Calculated properties

At the HSE level, the yttrium-silicon pair (Y_Al–Si_Al) in wurtzite aluminum nitride (charge 0, spin 1/2, about C1 symmetry, nucleus: N with 1 Si at 1.81 Å and 3 Al at 1.90 to 1.96 Å, 1.81 Å from the atom with the most spin) shows a principal ¹⁴N hyperfine value (smallest in size) of 43.9 MHz, a principal ¹⁴N hyperfine value (middle in size) of 44.0 MHz, a principal ¹⁴N hyperfine value (largest in size) of 52.1 MHz and a core-polarization part of the isotropic ¹⁴N hyperfine coupling of -1.80 MHz.